Simulation summary

InGaZnO4 in the amorphous state, O atom (bonded to 2 Ga and 1 Zn; 3.15 Å from the defect) at interstitial H (charge -1; as H on metal; nearest metals Ga at 1.6 Å, Zn at 1.8 Å, Zn at 2.9 Å, Zn at 3.2 Å and Zn at 3.3 Å)
functional: HSE06 on r²SCAN geometries
remark: such values missed their lab check; a learned potential made the glass; the structure isn't a minimum in HSE06; usually not the lowest form at this charge
quadrupole coupling C_Q of ¹⁷O: 5.05 MHz